Calculated properties

DFT-r2SCAN run on Mg2V2O7 (magnesium pyrovanadate) [C2/c, No. 15], at 600 K finished: lattice contribution to the thermal conductivity parallel to a = 1.8 W m-1 K-1, κph ∥ b = 1.8 W m-1 K-1, κ_lat (c axis) = 2.4 W m-1 K-1
r2SCAN+rVV10 run on ZrSe2 (zirconium diselenide) [R-3m, No. 166], at 300 K finished: lattice contribution to the thermal conductivity parallel to a = 11 W m-1 K-1, κph ∥ b = 11 W m-1 K-1, κ_lat (c axis) = 2.3 W m-1 K-1
DFT-r2SCAN run on Sr5Cr2N6 [C2/c, No. 15], at 300 K finished: lattice contribution to the thermal conductivity parallel to a = 1.5 W m-1 K-1, κph ∥ b = 1.4 W m-1 K-1, κ_lat (c axis) = 1.2 W m-1 K-1
DFT-r2SCAN run on SrAl4Sb2O12 [I4/m, No. 87], at 600 K finished: lattice contribution to the thermal conductivity parallel to a = 2.8 W m-1 K-1, κph ∥ b = 2.8 W m-1 K-1, κ_lat (c axis) = 3.7 W m-1 K-1
r2SCAN+rVV10 run on Ba2AgSb [Fm-3m], at 300 K finished: κph = 1.1 W m-1 K-1, isotopically pure lattice thermal conductivity = 1.1 W m-1 K-1, κ_lat (grain size 100 nm) = 0.98 W m-1 K-1, phononic thermal diffusivity = 0.98 mm²/s, isochoric heat capacity per unit volume = 1.16 MJ/(m³ K), anharmonic phonon linewidth as a percentage of phonon frequency (weighted by heat capacity) = 3.3
DFT-r2SCAN run on SrAl2P2 [P63/mmc], at 600 K finished: lattice contribution to the thermal conductivity parallel to a = 6.0 W m-1 K-1, κph ∥ b = 6.0 W m-1 K-1, κ_lat (c axis) = 4.2 W m-1 K-1
r2SCAN+rVV10 run on Hg2NpO4 [P-1, No. 2], at 300 K finished: κph = 2.8 W m-1 K-1, isotopically pure lattice thermal conductivity = 2.8 W m-1 K-1, κ_lat (grain size 100 nm) = 2.4 W m-1 K-1, phononic thermal diffusivity = 1.3 mm²/s, isochoric heat capacity per unit volume = 2.14 MJ/(m³ K), anharmonic phonon linewidth as a percentage of phonon frequency (weighted by heat capacity) = 3.5
r2SCAN+U run on 2H-silver cobalt oxide, at 600 K finished: κph = 34 W m-1 K-1, isotopically pure lattice thermal conductivity = 35 W m-1 K-1, κ_lat (grain size 100 nm) = 24 W m-1 K-1, phononic thermal diffusivity = 9.9 mm²/s, isochoric heat capacity per unit volume = 3.48 MJ/(m³ K), anharmonic phonon linewidth as a percentage of phonon frequency (weighted by heat capacity) = 0.98
r2SCAN+rVV10 run on Mo2TeSe3 [P-6m2], at 300 K finished: lattice contribution to the thermal conductivity parallel to a = 39 W m-1 K-1, κph ∥ b = 39 W m-1 K-1, κ_lat (c axis) = 1.2 W m-1 K-1
r2SCAN+rVV10 run on ordered Mg0.5Hg0.5Se [P1, No. 1], at 300 K finished: κph = 0.70 W m-1 K-1, isotopically pure lattice thermal conductivity = 0.71 W m-1 K-1, κ_lat (grain size 100 nm) = 0.60 W m-1 K-1, phononic thermal diffusivity = 0.47 mm²/s, isochoric heat capacity per unit volume = 1.50 MJ/(m³ K), anharmonic phonon linewidth as a percentage of phonon frequency (weighted by heat capacity) = 5.0
DFT-r2SCAN run on La5B4N9 [Pbcm, No. 57], at 300 K finished: lattice contribution to the thermal conductivity parallel to a = 1.8 W m-1 K-1, κph ∥ b = 1.9 W m-1 K-1, κ_lat (c axis) = 2.2 W m-1 K-1
DFT-r2SCAN run on Al3O3N [R-3m, No. 166], at 600 K finished: lattice contribution to the thermal conductivity parallel to a = 17 W m-1 K-1, κph ∥ b = 17 W m-1 K-1, κ_lat (c axis) = 19 W m-1 K-1
r2SCAN+rVV10 run on ZnGaAlTe4 [I-4], at 600 K finished: lattice contribution to the thermal conductivity parallel to a = 2.9 W m-1 K-1, κph ∥ b = 2.9 W m-1 K-1, κ_lat (c axis) = 3.1 W m-1 K-1
DFT-r2SCAN run on Mg2ZnMoN4 [I-42m, No. 121], at 600 K finished: κph = 12 W m-1 K-1, isotopically pure lattice thermal conductivity = 13 W m-1 K-1, κ_lat (grain size 100 nm) = 7.4 W m-1 K-1, phononic thermal diffusivity = 4.1 mm²/s, isochoric heat capacity per unit volume = 3.00 MJ/(m³ K), anharmonic phonon linewidth as a percentage of phonon frequency (weighted by heat capacity) = 2.8
r2SCAN+U run on Sr2CrVO6 [Fm-3m, No. 225], at 300 K finished: κph = 9.1 W m-1 K-1, isotopically pure lattice thermal conductivity = 9.2 W m-1 K-1, κ_lat (grain size 100 nm) = 6.8 W m-1 K-1, phononic thermal diffusivity = 3.2 mm²/s, isochoric heat capacity per unit volume = 2.88 MJ/(m³ K), anharmonic phonon linewidth as a percentage of phonon frequency (weighted by heat capacity) = 2.2
r2SCAN+rVV10 run on K2PdCl4 [P4/mmm], at 300 K finished: κph = 0.96 W m-1 K-1, isotopically pure lattice thermal conductivity = 0.97 W m-1 K-1, κ_lat (grain size 100 nm) = 0.79 W m-1 K-1, phononic thermal diffusivity = 0.69 mm²/s, isochoric heat capacity per unit volume = 1.39 MJ/(m³ K), anharmonic phonon linewidth as a percentage of phonon frequency (weighted by heat capacity) = 5.4